{"compound": "antiperovskite K3OBr", "method": "r²SCAN+rVV10", "magnetic moment [μB/atom]": 0.00}